Calculated properties

GaAlAsBi(11-20) slab (R3m), 8.6 Å film by GGA-PBE → calculated lowest direct band-gap energy E_dir 0.612 eV
Na2H6SnO6 (R-3) by PBE0@PBE → calculated lowest direct band-gap energy E_dir 6.083 eV
SrCuP(11-20) slab (P6_3/mmc), 6.2 Å film by GGA-PBE → calculated lowest direct band-gap energy E_dir 0.398 eV
ordered AlP0.5As0.5(11-20) slab (R3m), 5.9 Å film by PBE+D3(BJ) → calculated lowest direct band-gap energy E_dir 0.338 eV
ordered SnSe0.5Te0.5(11-20) slab (R-3m), 8.6 Å film by GGA-PBEsol → calculated lowest direct band-gap energy E_dir 0.585 eV
AgTlSe (Pnma) by PBE0@PBE → calculated lowest direct band-gap energy E_dir 1.863 eV
ferruccite (NaBF4) (Cmcm), (001) slab, 3.5 Å film by HSE06@PBE → calculated lowest direct band-gap energy E_dir 9.919 eV
AlVO4 (I-4m2) by HSE → calculated lowest direct band-gap energy E_dir 1.741 eV